Simulation summary

Within PBEsol ΔSCF on r2SCAN+rVV10 geometries, a surface O atom (bonded to 3 Y, and to Hf of the adsorbate; 0.3 Å below the adsorbate-free surface's top heavy atom; one of 3 alike) beside reacted HfCl4 (split into Cl3Hf (on O and Y) and Cl (on Y)) on adsorbate-free Y<sub>2</sub>O<sub>3</sub>(111) in the bixbyite structure (coverage 0.52 per nm²) (remark: its lab check passed, but had no case like this; other products may be lower) is found to have an E<sub>B</sub>(O 1s) (adsorbate-free surface E<sub>vac</sub> = 0, calibrated to one experimental line) of 534.52 eV and a ΔE<sub>B</sub>(O 1s) relative to the substrate line of 0.48 eV. CH<sub>3</sub>OH(a) → CH<sub>2</sub>OH(a) + H(a) on Ru(0001) precovered with 1.3 hexafluoroacetylacetonato ligands/nm² (1.59 nm² cell, hfac: hexafluoroacetylacetonate) was studied in rev-vdW-DF2, where its length of the breaking C-H bond in the transition state equals 1.55 Å, its ν<sub>imag</sub> of the transition state (magnitude, slab frozen) equals 892 1/cm, its net QTAIM charge on the adsorbate in the transition state equals -0.03 e and its ZPE(TS) − ZPE(reactant state) equals -0.16 eV. P<sub>Ga</sub> in zinc blende gallium phosphide (charge -1, spin 1/2, about C3v symmetry, nucleus: P with 1 P at 2.29 Å and 3 Ga at 2.35 to 2.36 Å, 2.29 Å from the atom with the most spin, mean of 3 alike) was studied in DFT-HSE06 (remark: the isotropic part lacks core polarization), where its smallest-magnitude principal value of the ³¹P hyperfine tensor equals 171 MHz, its intermediate-magnitude principal value of the ³¹P hyperfine tensor equals 172 MHz and its largest-magnitude eigenvalue of A(³¹P) equals 290 MHz. Within DFT-HSE06, a Si dangling bond with three N back-bonds plus an added S atom near the interface between SiO<sub>2</sub> and Si<sub>3</sub>N<sub>4</sub> (6.8 Å into the amorphous Si3N4 from interface 1) (remark: one site in one model; the passivant doesn't stay bonded at the defect; the defect moves or rebonds away from this site; its rebonding leaves an atom further out short of a bond; this method missed its lab check) is found to have an isotropic HFCC (33S) of the atom with the largest spin population, charge state +4 of 63.8 MHz.